DFT results

unsupported 5-cation-layer Hf0.5Zr0.5O2 (101) slab cleaved from the tetragonal P42/nmc phase, indices in the a, b, c = 3.6, 3.6, 5.2 Å setting, Hf/Zr alternating plane by plane, after adsorption of 5 H2O per side per 45 Å² cell
functional: r2SCAN+rVV10
remark: not checked against measurements; some molecules are loosely bound and turn easily; sensitive to the arrangement of H
average Bader charge on the cations of cation plane 1, counting from the surface of higher vacuum energy: 2.67 e
average Bader charge on the cations of cation plane 2, counting from the surface of higher vacuum energy: 2.68 e
average Bader charge on the cations of cation plane 3, counting from the surface of higher vacuum energy: 2.68 e
average Bader charge on the cations of cation plane 4, counting from the surface of higher vacuum energy: 2.68 e
average Bader charge on the cations of cation plane 5, counting from the surface of higher vacuum energy: 2.68 e

unsupported 8-cation-layer ZrO2 (-101) slab cleaved from the monoclinic P21/c phase, H2O adsorbed on both faces, 4 per 35 Å² on each
functional: r2SCAN+rVV10
remark: not checked against measurements
avg. cation Bader charge, cation layer no. 1 from surface, avg. of both faces: 2.67 e
avg. cation Bader charge, cation layer no. 2 from surface, avg. of both faces: 2.67 e
avg. cation Bader charge, cation layer no. 3 from surface, avg. of both faces: 2.67 e
avg. cation Bader charge, cation layer no. 4 from surface, avg. of both faces: 2.67 e

unsupported 7-cation-layer HfO2 (110) slab cleaved from the tetragonal P42/nmc phase, indexed with a = 3.6 Å, b = 3.6 Å, c = 5.2 Å, no adsorbates, symmetry imposed
functional: r2SCAN+rVV10
remark: not checked against measurements; keeps its phase only while its symmetry is held
avg. cation Bader charge, cation layer no. 1 from surface, avg. of both faces: 2.59 e
avg. cation Bader charge, cation layer no. 2 from surface, avg. of both faces: 2.67 e
avg. cation Bader charge, cation layer no. 3 from surface, avg. of both faces: 2.67 e
avg. cation Bader charge, cation layer no. 4 from surface, avg. of both faces: 2.66 e